Simulation summary

| compound | space group | case | functional | remark | result |
|---|---|---|---|---|---|
| CrBrCl2 | C2/m | - | r2SCAN+rVV10 | - | density 3.57 g/cm³; energy above competing phases 1 meV/atom; cohesive energy 3.37 eV/atom |
| EuCu2Al3 | P6/mmm | (10-10) surface | RPBE | - | adsorption energy of N by RPBE -0.75 eV |
| Y$_3$W(PO$_4$)$_4$ | P1 | - | r2SCAN meta-GGA | - | formation energy -2.87 eV/atom |
| TiSn$_2$ | Fddd | (111) facet | r2SCAN meta-GGA | - | work function 4.07 eV |
| Cs$_2$NaAsBr$_6$ | Fm$\bar{3}$m | - | r2SCAN+rVV10 | - | bulk modulus 22 GPa |
| Li$_4$C$_3$ | C2/m | - | r2SCAN meta-GGA | - | density 1.55 g/cm³; energy above competing phases -34 meV/atom; cohesive energy 4.27 eV/atom |
| Y$_{16}$Al$_{15}$VO$_{48}$ | P$\bar{1}$ | (102) facet | r2SCAN meta-GGA | - | surface energy 1.67 J/m2 |
| SrZnBi2 | I4/mmm | - | DFT (PBEsol) | - | formation energy -0.46 eV/atom |
| Ag$_2$ZnSiTeS$_3$ | Cm | - | DD-r2SCANH with spin-orbit coupling | - | calculated band gap 1.93 eV |
| Cd$_4$SeS$_3$ | P$\bar{4}$3m | - | r2SCAN+rVV10 | - | bulk modulus 61 GPa |
| TiN | - | - | r2SCAN meta-GGA | - | elongation of the equilibrium shape 1; flatness of the equilibrium shape 1; mean surface energy of the equilibrium shape 1.512 J/m²; formation energy of a 5 nm particle -1.818 eV per atom |
| BaSrAuGe3 | Fmmm | - | r2SCAN meta-GGA | - | bulk modulus 55 GPa |
| Sm2RuIr3 | P63/mmc | - | r2SCAN meta-GGA | - | density 14.87 g/cm³; energy above competing phases -13 meV/atom; states at Fermi level 0.66 per eV per atom |
| BaPd$_2$Zn$_3$ | Cmcm | - | r2SCAN+rVV10 | - | bulk modulus 80 GPa |
| Sr$_{15}$Co$_8$SnNb$_8$O$_{48}$ | C2 | (110) facet, nonmagnetic calculation | r2SCAN+U | may be polar | surface energy 1.74 J/m2 |
| BiGeTe$_3$ | P$\bar{3}$1m | - | r2SCAN+rVV10 | - | formation energy -0.19 eV/atom |